{"formula": "Pt/o-Hf0.5Zr0.5O2/Pt stack in short circuit ((001)-oriented Pca2_1 film, (110)-oriented metal)", "case": "8 cation planes thick, ordered alloy, fcc Pt strained to fit the film, abrupt single-domain model, polarization counted from cubic fluorite, polarized from bottom to top, with one O moved from the film's outermost layer into the electrode at the top interface, one per 79 Å², neutral cell", "xc": "r2SCAN+rVV10", "remark": "not checked against measurements; the electrode is strained by up to 5.7%; an electrode reconstructed; the defect is spread over several sites", "electrons transferred from defect to bottom-electrode atoms (Bader)": 0.07, "electron donation from the defect to the top electrode (TE) atoms by Bader partitioning": 0.13, "Bader charge of the moved O [e]": -0.75, "depth of the moved O past the electrode's first metal plane [Å]": 1.94}
{"formula": "wurtzite AlN(0001) thin film sandwiched between MoSi2(110) electrodes under short-circuit conditions", "case": "8 cation planes thick, tetragonal MoSi2 strained to fit the film, abrupt single-domain model, polarized from bottom to top, with one N moved from the film's outermost layer into the electrode at the top interface, one per 75 Å², neutral cell", "xc": "r2SCAN+rVV10", "remark": "not checked against measurements; an electrode reconstructed", "electrons transferred from defect to bottom-electrode atoms (Bader)": 0.09, "electron donation from the defect to the top electrode (TE) atoms by Bader partitioning": -1.3, "Bader charge of the moved N [e]": -1.94, "depth of the moved N past the electrode's first metal plane [Å]": 0.75}
{"formula": "Mo/o-Hf0.5Zr0.5O2/Mo stack in short circuit ((001)-oriented Pca2_1 film, (110)-oriented metal)", "case": "8 cation planes thick, ordered alloy, bcc Mo strained to fit the film, abrupt single-domain model, polarization counted from cubic fluorite, polarized from bottom to top, with one O moved from the film's outermost layer into the electrode at the bottom interface, one per 79 Å², neutral cell", "xc": "r2SCAN+rVV10", "remark": "not checked against measurements; the moved atom left the layer that it was put in", "electrons transferred from defect to bottom-electrode atoms (Bader)": -0.13, "electron donation from the defect to the top electrode (TE) atoms by Bader partitioning": -0.02, "Bader charge of the moved O [e]": -1.10, "depth of the moved O past the electrode's first metal plane [Å]": 0.42}
{"formula": "RhAl(110)/FE-Hf0.5Zr0.5O2(001) (Pca2_1)/RhAl(110) junction at zero bias (short circuit)", "case": "8 cation planes thick, ordered alloy, CsCl-type RhAl strained to fit the film, abrupt single-domain model, polarization counted from cubic fluorite, polarized from bottom to top, with one O moved from the film's outermost layer into the electrode at the bottom interface, one per 79 Å², neutral cell", "xc": "r2SCAN+rVV10", "remark": "not checked against measurements; an electrode reconstructed", "electrons transferred from defect to bottom-electrode atoms (Bader)": -0.39, "electron donation from the defect to the top electrode (TE) atoms by Bader partitioning": -0.14, "Bader charge of the moved O [e]": -1.57, "depth of the moved O past the electrode's first metal plane [Å]": 1.11}